the reaction AlH(CH3)2I* + ScI2* → Al(CH3)2I* + ScHI2* on Al/Sc-terminated Al3Sc(111) | optB88-vdW//rev-vdW-DF2 (remark: the same calculation in rev-vdW-DF2 missed its lab check; the barrier may be too low, as DFT didn't follow the whole path; a lower minimum lies just before the saddle; the top lies below the separated reactants or products) | activation energy relative to the separately adsorbed reactants -0.10 eV
acac_ad + CH3OH_ad → Hacac_ad + CH3O_ad on the (10-15) surface of Ru, Hacac: acetylacetone (enol), acac: acetylacetonate | rev-vdW-DF2 (remark: this method missed its lab check; a lower minimum lies just before the saddle) | activation energy relative to the separately adsorbed reactants 0.29 eV